Calculated properties

We ran RPBE ΔSCF on r2SCAN+rVV10 geometries on a C atom (bonded to 3 H and C) of intact adsorbed Pt(MeCp)Me3 on clean (010)-oriented NiSi surface (Pnma convention, b shorter than a and c) (adsorbate coverage of 0.89 per nm²) (remark: not checked against measurements; the thin slab distorts; the surface is metastable, as it has a lower form; partly dissociated, with a bond stretched by over 18%; at best metastable, as a reacted form is lower; a charge-transfer final state, so the main line may lie higher) and found that its core-level C 1s binding-energy shift (relative to C bonded to 3 H and C in gaseous Pt(MeCp)Me3, after adding the adsorbate-free surface's work function) is -0.92 eV. We ran RPBE ΔSCF on r2SCAN+rVV10 geometries on a C atom (in C3H7Cl2Si; bonded to 2 H, C and Si) of reacted Si(nPr)Cl3 (split into C3H7Cl2Si (on Cu) and Cl (on Cu)) on adsorbate-free Cu(111) (adsorbate coverage of 1.14 per nm²) (remark: not checked against measurements; other products may be lower) and found that its core-level C 1s binding-energy shift (relative to C bonded to 2 H, C and Si in gaseous Si(nPr)Cl3, after adding the adsorbate-free surface's work function) is -2.03 eV. We ran PBEsol ΔSCF on r2SCAN+rVV10 geometries on a C atom (in C2H5Al; bonded to 2 H, C and Al) of the adsorbed product of the step O-H* + O-AlEt2* → (O)2AlEt* + C2H6 (earlier: AlEt3 monomer binds at O-H and loses Et as C2H6) on amorphous SiO2 surface with OH at an areal density of 4.1 nm⁻² (adsorbate coverage of 0.69 per nm²) (remark: not checked against measurements; one small patch, and a learned potential made the glass; the surface is metastable, as it has a lower form; the product may have lower forms) and found that its ΔBE(C 1s) vs. C bonded to 2 H, C and Al in AlEt3(g) is 0.72 eV. We ran RPBE ΔSCF on r2SCAN+rVV10 geometries on a C atom (bonded to 2 F, and to Si and Co of the surface) of intact adsorbed CF2 on (111)-oriented CoSi2 with a bare surface ending in the atomic planes Si, Co, Si (adsorbate coverage of 0.91 per nm²) (remark: not checked against measurements; at best metastable, as a reacted form is lower) and found that its XPS chemical shift of C 1s vs. C bonded to 2 F in CF2(g) (adsorbate-free surface work function added) is -6.27 eV. When a C atom (in a molecule with no bond to the surface; bonded to H, O and 2 C) of intact adsorbed iPrOH on Si(100)-(2×1) with one OH and one H coadsorbed on each dimer in a non-alternating arrangement along the row (adsorbate coverage of 0.85 per nm²) is calculated with PBEsol ΔSCF on r2SCAN+rVV10 geometries (remark: not checked against measurements), the core-level C 1s binding-energy shift (relative to C bonded to H, O and 2 C in gaseous iPrOH) is -1.36 eV. We ran r2SCAN ΔSCF on r2SCAN+rVV10 geometries on a C atom (in C6H19N2Si, which has no bond to the surface; bonded to 3 H and N; C-N 1.46 Å) of reacted SiMe2(NMe2)2 (turned into C6H19N2Si (with H from the slab, with no bond to the surface)) on ruthenium (0001) bearing a complete H adlayer in the fcc positions (adsorbate coverage of 0.99 per nm²) (remark: not checked against measurements; other products may be lower; the hole is probably overscreened in this small cell; a charge-transfer final state, so the main line may lie higher) and found that its C 1s core-level shift relative to C bonded to 3 H and N in gas-phase SiMe2(NMe2)2 after adding the work function of the adsorbate-free surface is 0.63 eV and its final-state (screening) part of the C 1s shift (relative to C bonded to 3 H and N in gaseous SiMe2(NMe2)2, after adding the adsorbate-free surface's work function) is -1.43 eV. We ran PBEsol ΔSCF on r2SCAN+rVV10 geometries on a C atom (bonded to 3 H and N; one of 2 alike) of intact adsorbed SiMe3(NMe2) on adsorbate-free Ir(111) (adsorbate coverage of 0.98 per nm²) (remark: not checked against measurements) and found that its C 1s core-electron binding energy shift (ΔCEBE) from C with 3 H and one N as bonded neighbours in an isolated DMATMS molecule, adsorbate-free work function added is -0.47 eV. We ran PBEsol ΔSCF on r2SCAN+rVV10 geometries on a C atom (in CH3; bonded to 3 H, and to 2 Rh of the surface) of reacted AlMe2Cl (split into CH3AlCl (on Rh) and CH3 (on Rh)) on bare Rh(111) (coverage 1.01 per nm²) (remark: not checked against measurements; other products may be lower) and found that its C 1s XPS chemical shift vs. gas-phase Al(CH3)2Cl (its C bonded to 3 H and Al), corrected by adding the work function of the surface without the adsorbate is -0.81 eV.